First-principles data

Task: estimate the B3LYP-D4/C-PCM result for the second transition state in the aqueous cleavage of the Si-N bond of SiF3-N(CH3)SiH3 (a cluster model of SiCN) by acid hydrolysis with H3O⁺ (3 further explicit waters, etchant at 1 mol/L, associative path; at this point: H transfer).
Answer: interatomic distance r(Si-N) for the bond to the departing group 1.779 Å and magnitude of the imaginary frequency ν‡ 934 1/cm

Q: What does B3LYP-D4/C-PCM give for the first intermediate in the aqueous cleavage of the Si-N bond of Si(OH)2F-NHSiH3 (a cluster model of silicon nitride) by HF2⁻ with NH4⁺ (3 further explicit waters, etchant at 1 mol/L, its parts already together, associative path; at this point: adduct)?
A: The interatomic distance r(Si-N) for the bond to the departing group is 1.756 Å.